First-principles data

DFT (LDA) predicts that barium monoxide (No. 129) (constrained to the PbO lattice) (remark: doubtful) has a directional harmonic mean hole mass ⟨1/m_h*⟩⁻¹ of 1.457 m₀.
DFT-PBE predicts that MgZnSSe (P3m1) (+1.2% biaxial strain in the (0001) plane) has a directional harmonic mean hole mass ⟨1/m_h*⟩⁻¹ of 0.365 m₀, a strain energy per atom of 2.333 meV atom⁻¹ and a ⟨σ_∥⟩ (tension positive) of 1.167 GPa.
As measured, unstrained ZnSe (F-43m) has a hole mass of 0.6 m_e (density-of-states). DFT-PBEsol predicts that hexagonal zinc(II) selenide (ε_biax = -1.5% in the (0001) plane) has a directional harmonic mean hole mass ⟨1/m_h*⟩⁻¹ of 0.259 m₀, a strain energy per atom of 4.577 meV atom⁻¹ and a ⟨σ_∥⟩ (tension positive) of -2.073 GPa.
DFT (LDA) gives Ge3SSeTe (No. 107) (remark: doubtful: the gap is so narrow that the bands may be inverted) a directional harmonic mean hole mass ⟨1/m_h*⟩⁻¹ of 0.113 m₀.